crystal  space group  method  result
Al4AsP3  P63mc  r2SCAN+rVV10  G-modulus 48 GPa; elastic modulus (E) 122 GPa
foordite tin niobate  -  r2SCAN+rVV10  G-modulus 61 GPa; elastic modulus (E) 156 GPa
ThMn7Pt24  P4/mmm, no. 123  r²SCAN  B_0 208 GPa
ordered Y2Te0.5S2.5  C2, no. 5  r2SCAN+rVV10  mass per unit volume 4.01 g/cc; energy above the convex hull of competing phases 68 meV per atom; E_coh 5.76 eV per atom